Calculated properties

r2SCAN gives Ga5NSb4 (P4/mmm, #123) a mean atomic volume of 23 Å³ per atom. LAK predicts that a freestanding sheet of AlInO3 (remark: doubtful) has an ionization energy of 8.1 eV. PBE predicts that CoRuSi4 (R-3m, #166) has an electronic density of states near the Fermi level (within about 0.2 eV) of 0.356 states/eV per atom. PBEsol predicts that TaPb2LaO6 (C2/m, #12) (biaxially strained by +3% in the (001) plane, cell otherwise fixed) has a strain energy of 20.43 meV/atom and an average in-plane stress (σxx + σyy)/2 (tensile > 0) of 7.048 GPa. PBE gives Ni6LiAsP3 (P-6m2, #187) a largest atomic spin magnetic moment of 0.000 μ_B. SCAN gives SnO (Cmc21, #36) (at 0.5 GPa) a hole eff. mass (directional harmonic avg.) of 0.880 mₑ. PBE gives Cu2AlGaO4 (P-3m1) (-0.8% biaxial strain in the (10-10) plane) a cell length c of 11.41 Å, a D_calc of 5.569 g/cm3, a mean nearest-neighbour distance of 1.888 Å, a min. Ga–1NN distance of 1.987 Å, a d_max from Ga to its first coordination shell of 2.000 Å and an out-of-plane strain ε⊥ for the (10-10) orientation of 0.545 %. PBE+U predicts that NiNa5F8 (C2/m, #12) has a largest atomic spin magnetic moment of 2.330 μ_B. PBEsol predicts that ordered Ge0.25Si0.75O2 (Immm, #71) ((001) plane strained biaxially by +1.5%) has a length of lattice vector a of 5.547 Å, a b lattice parameter of 6.085 Å, a cell length c of 6.016 Å, a D_calc of 4.659 g/cm3, a mean nearest-neighbour distance of 1.797 Å and a min. Si–1NN distance of 1.784 Å. SevenNet-0 (machine-learned potential) gives Al2In4PSb5 (P3m1, #156) (remark: without LO-TO splitting) an ω_max(Γ) of 309 cm^-1. PBEsol0 predicts that AgInSSe (Cc) (on the lattice of AgGaSSe) has a calculated energy gap of 2.1 eV. PBE predicts that AlCu2ScO4 (P-3m1, #164) (remark: without LO-TO splitting) has an ω_max(Γ) of 732 cm^-1. PET-MAD-S 1.6 (machine-learned potential) gives ordered AlP0.75As0.25 (R3m, #160) (shear strain of +1.5% between the [0001] and [11-20] directions) a strain energy of 0.546 meV/atom and a shear component of the stress tensor of 0.578 GPa. PBE predicts that AuLiNa6S4 (C2/m, #12) (remark: doubtful) has a hole eff. mass (directional harmonic avg.) of 1.855 mₑ. SCAN gives NbWMo (P3m1) (-3% biaxial strain in the (0001) plane, other dimensions held) (remark: doubtful: the average over energy may be far from the value at the Fermi level itself, and can even change the other way) an electronic density of states near the Fermi level (within about 0.2 eV) of 0.446 states/eV per atom. PBEsol gives HgBiO2 (P63/mmc) an electronic density of states near the Fermi level (within about 0.2 eV) of 0.583 states/eV per atom.